Calculated properties

Crystal; Space group; Method; Result
CrTiWO6; P42nm; r2SCAN+U; "magnitude of the Cr spin magnetic moment with spin-orbit coupling 2.45 μ_B; magnitude of the W spin magnetic moment with spin-orbit coupling 0.46 μ_B; net spin moment μ_S from a spin-orbit calculation 3.98 μB per formula unit"
trigonal Ba3Mg2; #164; r²SCAN; "dip position in the reflection spectrum 630 nm; dip reflectivity R_dip 41 %"
tetragonal AuF4K; #140; r²SCAN; theoretical min. direct gap (incl. SOC) 2.83 eV
orthorhombic PdSeTe; #31; r²SCAN; "shear modulus 15.2 GPa; Young's modulus E 42.8 GPa; transverse contraction ratio 0.41; ρ 7.42 g/cm³; inverse volume compressibility 73.0 GPa; universal anisotropy factor A_U 1.8"